Computed values

* the aqueous cleavage of the Si-N bond of Si(OH)2F-NHSiH3 (a cluster model of silicon nitride) by water (helped by NH3), 3 further explicit waters, etchant at 1 mol/L, associative path: ωB97M-V/SMD//B3LYP-D4 (remark: this method missed its lab check; ωB97M-V's Si-N barriers are far below those from measured etch rates) Gibbs energy barrier at 25 °C (largest rise from the reactants or any minimum reached first) 36.4 kJ/mol, log10 of the Eyring rate per bond in s⁻¹ (25 °C, 1 mol/L of etchant) 6.4, log10 of the second-order Eyring rate constant per bond in L mol⁻¹ s⁻¹ (25 °C, dilute limit) 6.4
* fivefold-coordinated site on GaF3(01-12), ligand transfer F* + Al(C2H5)3 → C2H5* + AlF(C2H5)2, which hands C2H5 to a top Ga atom (originally bonded to 5 F), 2.01 nm^2 surface supercell: HSE06-D3(BJ)//r2SCAN+rVV10 (remark: r2SCAN+rVV10 missed its lab check on barriers; a lower path may exist; a more strongly bound state lies off this path) overall barrier (largest rise from any state to a later one, desorption included) 2.03 eV
* bare monoclinic ZrO2(-111), surface Zr atom (bonded to 6 O, and to F of the adsorbate; 1.6 Å below the adsorbate-free surface's top heavy atom; one of 3 alike) beside the adsorbed product of the step WF5* → WF4* + F* (earlier: WF6 dissociates at its bond to F), coverage 0.75 per nm²: r2SCAN ΔSCF on r2SCAN+rVV10 geometries (remark: its lab check passed, but had no case like this; its calibration, in a metal, may not carry over; the product may have lower forms; less sure for a transition metal in a compound) core-level Zr 3d5/2 binding energy (from the vacuum level of the adsorbate-free surface, calibrated to one measured line) 187.04 eV
* a single Pb adatom on Ta(110): transition-state theory on r2SCAN+rVV10 (remark: this method missed its lab check on barriers) rate per path of hopping in the easiest direction (25 °C) 4.8e+09 s⁻¹, rate per path of hopping in the easiest direction (100 °C) 1.3e+10 s⁻¹
* PH3 adsorbed on GaAs(100)-(2×2), ending in As dimers with one H each, coverage 0.78 per nm², intact: r2SCAN+rVV10 deformation energy of the surface 0.00 eV, deformation energy of the adsorbate 0.00 eV, interaction energy of the deformed adsorbate and surface -0.30 eV, nonlocal dispersion term of the adsorption energy -0.16 eV, zero-point energy change on adsorption 0.04 eV, highest harmonic wavenumber of the adsorbate 2405 cm-1
* monoclinic HfO2 (space group P21/c), C on O's site next to Ca on Hf's site, charge -1, spin 1/2, on the O site with 3 Hf at a mean 2.08 Å, about C1 symmetry, nucleus: O with 1 C at 1.47 Å and 3 Hf at 2.19 to 2.23 Å, 1.47 Å from the atom with the most spin: DD-PBE0 on HSE06 geometries isotropic ¹⁷O hyperfine coupling a -9.68 MHz, axial ¹⁷O hyperfine coupling b (A∥ = a + 2b) -11.3 MHz, quadrupole coupling eQVzz/h of ¹⁷O -7.03 MHz, net spin on the atom (in its Voronoi cell) 0.069 electrons
* Zn(C2H5)2 adsorbed on Mo(110) with a precoverage of 2.9 (CH3)3CN nm⁻², cell cross-section 1.75 nm^2: optB88-vdW//rev-vdW-DF2 (remark: the same calculation in rev-vdW-DF2 missed its lab check on clean surfaces; an adsorbed state may be short-lived; only a state on top of the layer, and a chemisorbed one may have been missed; it may split as it lands) adsorption energy (negative if bound) -0.56 eV
* adsorbate-free Pd(111) surface, ordered monolayer of the thiol C8H18S (R-SH → RS* + ½ H2, R = octyl): rev-vdW-DF2 (remark: not checked against measurements; r2SCAN+rVV10's magnetism here may be an artefact; a small difference, which magnifies errors) reaction energy per added molecule (on going from 3.81 to 4.36 per nm², negative if favourable) -1.5 eV, reaction energy per added molecule (on going from 4.36 to 5.09 per nm², negative if favourable) -1.1 eV